[SCAN] Tl2ZnI3Cl in P21, monoclinic (remark: doubtful: it includes the strain energy of another functional's geometry): mixing energy relative to Tl2ZnI4 and Tl2ZnCl4 in the P21 structure = 6.001 meV/atom